formula & symmetry & case & theory & remark & result \\
\hline
the reaction RuCl2(CO)3* → RuCl(CO)3* + Cl* on Ru/Si-terminated CsCl-type RuSi(110) precovered with 14.4 Si per nm² & - & 0.97 nm² cell & harmonic transition-state theory on r2SCAN+rVV10//rev-vdW-DF2 & the same calculation in rev-vdW-DF2 missed its lab check on clean surfaces' barriers; the surface itself rearranges; may be too fast, as any rise to the separated fragments isn't counted & log10 k$_{fwd}$ (s⁻¹) at 200 °C 5.9; log10 k$_{fwd}$ (s⁻¹) at 300 °C 7.1; log10 k$_{fwd}$ (s⁻¹) at 400 °C 8.0; log10 of the fraction of gas-phase collisions with the surface that lead to reaction at 300 °C 0.0 \\
amorphous In-Ga-Zn oxide (In:Ga:Zn = 1:3:2) & - & O atom (bonded to 2 Ga and 1 Zn; to 2 Ga and 2 Zn without the defect; 2.10 Å from the defect) at an O vacancy (charge 0; the missing O was bonded to 2 Ga and 2 Zn; nearest metals Zn at 1.5 Å, Ga at 1.5 Å, Zn at 2.3 Å, Ga at 2.3 Å and Ga at 3.5 Å) & r²SCAN & not checked against measurements; a learned potential made the glass; with the core hole its sign may differ & initial-state ΔBE(O 1s) vs. the O mean in the defect-free film 0.52 eV; initial-state O 1s core-level binding energy shift relative to the same atom in the defect-free structure 0.29 eV \\
Sn_2/ML-MoTe$_{2}$ (ML = monolayer) & - & most stable cluster geometry obtained, surface reaction not included & r2SCAN+rVV10 & this method missed its lab check & binding energy per atom relative to isolated adatoms (positive = bound) 0.79 eV; energy required to detach a single atom from the cluster onto the bare surface as an isolated adatom 1.57 eV; energy released per atom on forming the adsorbed cluster from free gas-phase atoms (positive if exothermic) 1.99 eV \\
one extra Rh atom in phosphosilicate glass whose P:Si atomic ratio is 1:8 & - & q = 0, ensemble mean over amorphous models, lowest-energy site in each & PBEsol on r2SCAN geometries & not checked against measurements; the glass is a bond-switching model & solution energy referenced to bulk Rh 3.73 eV; solution energy relative to a free Rh atom -2.95 eV \\
R3m InGaZnO$_{4}$ with Y substituted for 6.25% of the Zn atoms (7.7×10²⁰ cm⁻³) & - & Ga and Zn on separate crystal planes, periodically arranged neutral dopants, cell fixed to the undoped r2SCAN one, spin-orbit interaction omitted & r²SCAN & not checked against measurements & number of free electrons per dopant atom 1 \\
amorphous Sc2O3 & - & one He atom, at one cell's lowest site, centred 2.06 Å from the nearest atom of the undisturbed glass, closest contact He to Sc 2.29 Å, at rest & r2SCAN+rVV10 & a learned potential made the glass & harmonic vibrational frequency of the guest's highest mode with the glass atoms frozen 490 cm⁻¹; harmonic vibrational frequency of the guest's 2nd highest mode with the glass atoms frozen 310 cm⁻¹; rigid-host harmonic frequency ω of guest mode 3 (in descending order of frequency) 200 cm⁻¹ \\
V_O + N near the interface of a-Al$_{2}$O$_{3}$ on a-InGaZnO$_{4}$ & - & at a depth of 2.0 Å in amorphous Al$_{2}$O$_{3}$ from interface 2 & HSE06 & one site in one model; a lower structure may be missing; the passivant doesn't stay bonded at the defect; includes a wider rearrangement of the stack; an unsure charge correction; its depth differs with its charge; not checked against measurements & passivation reaction energy at the midgap Fermi level of amorphous InGaZnO$_{4}$, chemical potential set by N$_{2}$ molecules (negative if exothermic) 3.04 eV; passivation energy relative to NH$_{3}$ less 3/2 H$_{2}$, E$_{F}$ at midgap of amorphous InGaZnO$_{4}$ (negative if exothermic) 4.16 eV \\
α-cristobalite SiO$_{2}$(101) surface with 4.9 single silanol groups per nm² & - & band of the C-C stretch of CH2 bonded to two C (mixed with the bend of CH bonded to two C and Ir; the 4th highest in wavenumber of 4 such; one mode per cell) at the reacting site after the step O-H* + Ir(EtCp)(cod) → O-Ir(cod)* + EtCpH (cod = 1,5-cyclooctadiene), 1.6 nm² supercell & rev-vdW-DF2 & the product may have lower forms & mean length of the bonds involved in the stretch 1.526 Å \\
cubic (B1) AlN with 2.08% cation-site Hf and 2.08% anion-site C substitution & - & fully relaxed, single Al$_{47}$HfCN$_{47}$ SQS & r2SCAN+rVV10 & not checked against measurements & a-axis lattice parameter 4.055 Å \\
CuAl2 & I4/mcm & O-S pair (interstitial O and interstitial S), θ phase structure, 96-site supercell & RPBE on rescaled r2SCAN geometries & not checked against measurements; the lone S has another site of nearly the same energy; may not be converged with the k-mesh & binding energy E$_{b}$ in the most energetically favorable arrangement identified (positive values indicate attraction) 0.099 eV \\
reaction Si2H6* → 2 SiH3* on Co/Si-terminated CoSi(100) precovered with 1.3 iPr-amd per nm² & - & 1.56 nm² cell, iPr-amd: N,N'-diisopropylacetamidinate & r2SCAN+rVV10//rev-vdW-DF2 & the same calculation in rev-vdW-DF2 missed its lab check on clean surfaces' barriers; the barrier may be too high, as the path starts above the reactants' lowest state; the slab's lower magnetic state isn't used; the clean surface's cell may differ in width & transition-state energy relative to that on the clean surface, both referenced to the gas phase 0.74 eV \\
gaseous ZrCp2Me2 & - & name: bis(cyclopentadienyl)dimethylzirconium & binary-encounter-Bethe (BEB) theory on G0W0 levels//ωB97X-D3(BJ) & not checked against measurements & peak electron-impact total ionization cross section (TICS) 36.7 Å²; electron kinetic energy at the ionisation cross-section peak (E$_{peak}$) 70 eV \\
fluorinated ($\bar{1}$11)-oriented slab of monoclinic HfO$_{2}$ with 18.3 × 10¹⁴ fluorine atoms per cm² & - & top Hf atom (originally bonded to 6 F; already out on the surface, 6.3 Å from its lattice site) carrying 2 C2H5 (the surface has 2 F fewer), rebuilt surface geometry, in-plane cell area 1.31 nm² & r2SCAN+rVV10 & the surface has many rebuilt forms, and lower ones may exist; the surface is metastable, as it has a lower form & q$_{Bader}$(Hf) 2.57 e; Σq_Bader over the ligands -1.03 e; distance the Hf atom is displaced outwards 0.07 Å; minimum Hf-surface bond length 2.19 Å; number of bonds still linking the Hf atom to the surface 3 \\
B3-type AlN with cation-site occupancies of 25% Zn and 8.33% Mo & - & fully relaxed, single Al$_{32}$Zn$_{12}$Mo$_{4}$N$_{48}$ SQS & r2SCAN+rVV10 & not checked against measurements & a-axis lattice parameter 4.449 Å \\
fluorinated wurtzite ZnO(10-10), with 11.9 F per nm² & - & ligand transfer F* + B(NMe2)3 → NMe2* + BF(NMe2)2, which hands NMe2 to a top Zn atom (originally bonded to 4 F and 1 O), 1.34 nm² cell & HSE06-D3(BJ)//r2SCAN+rVV10 & not checked against measurements; the surface is metastable, as it has a lower form & ΔE (separated reactants → separated products, most stable surface structure found) -0.61 eV \\
MoC & P$\bar{6}$m2 & Zn$_{\mathrm{C}}$ & PBEsol on r2SCAN geometries & not checked against measurements & solution energy of Zn relative to bulk Zn and diamond 5.70 eV \\
polar orthorhombic Hf$_{0.5}$Zr$_{0.5}$O$_{2}$ (space group 29) with a cation-site Ti fraction of 12.5% & - & (001)-oriented film, ε = -2% (biaxial), one Hf$_{14}$Zr$_{14}$Ti$_{4}$O$_{64}$ special quasirandom structure, monodomain, x1 along the long cell axis, x3 along P referenced to fluorite & r2SCAN+rVV10 & not checked against measurements & piezoelectric coefficient e$_{33}$ -0.89 C/m2; piezoelectric coefficient e$_{31}$ -1.47 C/m2; piezoelectric coefficient e$_{32}$ -2.06 C/m2; piezoelectric coefficient e$_{15}$ -0.19 C/m2; piezoelectric coefficient e$_{24}$ 0.93 C/m2 \\
gaseous FNO2 & - & name: nitryl fluoride & binary-encounter-Bethe (BEB) theory on G0W0 levels//ωB97X-D3(BJ) & not checked against measurements & 15 eV total electron ionisation (EI) cross-section 0.0990 Å²; 20 eV total electron ionisation (EI) cross-section 0.784 Å²; 30 eV total electron ionisation (EI) cross-section 2.41 Å²; 50 eV total electron ionisation (EI) cross-section 4.28 Å²; 70 eV total electron ionisation (EI) cross-section 5.09 Å²; 100 eV total electron ionisation (EI) cross-section 5.46 Å² \\
reaction Ni(acac)2* → Ni(CH3C(O)CC(CH3)O)(acac)* + H* on Al/Ni-terminated NiAl(110) precovered with 4.9 C2H5 per nm² & - & 1.64 nm² cell, acac: acetylacetonate & rev-vdW-DF2 & this method missed its lab check on clean surfaces' barriers & intrinsic activation energy of the surface step, from the adsorbed reactant 2.12 eV; transition-state energy relative to the gas-phase reactant 1.37 eV \\
aqueous Si-O scission with H$_{3}$PO$_{4}$ as the etching species (Si(OH)F$_{2}$-OSiH$_{3}$ cluster for SiO$_{2}$) & - & etchant 1 mol dm⁻³, 1 additional explicit solvent water, associative mechanism & r2SCAN-D4/SMD//B3LYP-D4 & this method missed its lab check & relative Gibbs energy of the pre-reactive complex (25 °C, separated reactants as zero) 15.1 kJ/mol; relative Gibbs energy of intermediate 1 (adduct, 25 °C, separated reactants = 0) 20.5 kJ/mol; Gibbs free energy of the second intermediate (adduct) relative to the separated reactants at 25 °C 52.3 kJ/mol; ΔG‡ for Si-O bond cleavage via TS3 measured from the separated reactants at 25 °C 52.3 kJ/mol; Gibbs free energy of the product complex relative to the separated reactants at 25 °C 26.4 kJ/mol \\
hydroxylated monoclinic HfO2(-111), with 2.3 terminal OH and 2.3 bridging OH per nm² & - & N atom (bonded to C and Mo; one of 2 alike) of intact adsorbed Mo(NtBu)2(NMe2)2, coverage 0.57 per nm² & PBEsol ΔSCF on r2SCAN+rVV10 geometries & not checked against measurements & core-level N 1s binding-energy shift (relative to N bonded to C and Mo in gaseous Mo(NtBu)2(NMe2)2) -0.02 eV \\
HF adsorbed on Si-terminated C54-TiSi2(111) precovered with 15.4 F per nm² & - & 1.36 nm² cell & rev-vdW-DF2 & the surface itself rearranges; the layer rearranges into a lower form than its reference; the layer has a lower arrangement that the search missed; may include a further rebuilding of the surface & d_F–H of the adsorbed species 0.94 Å \\
S at the O site near the interface of a-HfO$_{2}$ on ML MoS$_{2}$ & - & 0.9 Å from interface 2 in a-HfO$_{2}$, coordinated by 3 Hf & HSE06+D3(BJ) & one site in one model; a nearby site is lower; a lower state of another sort isn't counted; includes a wider rearrangement of the stack; not converged with the cell's size; this method missed its lab check & U_eff (q = +3) -1.34 eV; U_eff (q = +2) 1.98 eV \\
bare Cu(100) & - & ordered monolayer of the sulfonic acid C6H6O3S (R-SO3H → RSO3* + ½ H2, R = phenyl), 5.26 molecules per nm², 2 per cell & r2SCAN+rVV10 on rev-vdW-DF2 geometries & this kind of calculation missed its lab check; such changes were mostly too negative & coating-induced work function change -1.79 eV \\
(CH$_{3}$)$_{3}$CNH$_{2}$* dissociation to CH$_{3}$C(CH$_{2}$)(CH$_{3}$)NH$_{2}$* and H* on Rh(111) with 1.9 preadsorbed methylcyclopentadienyl groups per nm² & - & 1.57 nm² surface supercell & r2SCAN+rVV10//rev-vdW-DF2 & the same calculation in rev-vdW-DF2 missed its lab check on clean surfaces' barriers; the slab's lower magnetic state isn't used; the clean surface's cell may differ in width & transition-state energy relative to that on the clean surface, both referenced to the gas phase 0.41 eV \\
4H-SiC & - & H$_{\mathrm{i}}$-Mg$_{\mathrm{Si}}$, k configuration on the Si sublattice, M(q = 0) = 1 μ_B, M(q = -1) = 0 μ_B & DD-r2SCAN & - & acceptor ionization energy (0/-) 0.81 eV; acceptor level (0/-) below E$_{c}$ 2.70 eV \\
wurtzite Zn0.67Mg0.33O with Ca on 16.7% of the cation sites & - & stress-free, one quasi-random Zn24Mg16Ca8O48 cell, uniform polarization reversal through the layered hexagonal structure & LDA & not checked against measurements & end-point energy difference of the switching path (final minus initial) at fixed dopant arrangement -4.1 meV per formula unit; c-axis spontaneous polarization, half the polarization change on switching 72.6 μC/cm² \\
Ta(110) with 0.8 F/nm² on the terrace & - & etch step *TaOF + *F → TaOF2(g) (the Ta is an adatom, and takes F from the terrace), surface unit cell of 1.23 nm² & RPBE//r2SCAN+rVV10 & not checked against measurements; a higher saddle may lie on the way; its electronic state is in doubt & E$_{act}$ 0.73 eV \\
amorphous phase of In-Ga-Zn-O with 3:2:1 cation stoichiometry & - & Ga atom (bonded to 5 O; 3.05 Å from the defect) at interstitial H (charge +1; as a hydroxyl; nearest metals Ga at 2.4 Å, In at 2.6 Å, Ga at 2.7 Å, Ga at 3.1 Å and Ga at 3.2 Å) & r²SCAN & such values missed their lab check; a learned potential made the glass; includes a lasting rearrangement of the glass; the sign means little, as η is near 1 & NQCC C_Q for Ga-71 -16.2 MHz; asymmetry η$_{Q}$ of the quadrupole coupling tensor 0.98 \\
(Na, Ta) co-substituted perovskite BaTiO$_{3}$ (1 Na on Ba sites and 1 Ta on Ti sites per 8 formula units) & - & monoclinic Cm, one special quasirandom structure, stress-free, pseudocubic axes a ≤ b ≤ c & PBEsol on r2SCAN+rVV10 geometries & not checked against measurements & average Born effective charge of Ba along the a axis 2.78 e; mean Ba BEC along b 2.78 e; mean Ba Born charge Z* parallel to the c axis 2.77 e; average Born effective charge of Na along the a axis 1.20 e; mean Na BEC along b 1.20 e; mean Na Born charge Z* parallel to the c axis 1.23 e \\
ligand-exchange channel of the gas-phase RhF$_{6}$ + SiH$_{3}$N(CH$_{3}$)$_{2}$ reaction leading to Rh(N(CH$_{3}$)$_{2}$)F$_{5}$ + SiH$_{3}$F & - & - & PW6B95-D3(BJ)//ωB97X-D3(BJ) & not checked against measurements; spin-contaminated & ΔH of reaction at 298 K -363.1 kJ/mol \\
clean GaAs(110) surface & - & reaction AsH3(g) → AsH2* + H* (dissociative adsorption; AsH2 goes to the Ga atom and H to the N atom) at two bonded surface atoms (bare Ga and bare N), surface cell area 1.35 nm² & rev-vdW-DF2//r2SCAN+rVV10 & r2SCAN+rVV10 missed its lab check on barriers & energy barrier measured from the adsorbed state 0.80 eV; E$_{TS}$ relative to separated reactants 0.27 eV; reverse barrier height E$_{b}$,rev 1.91 eV \\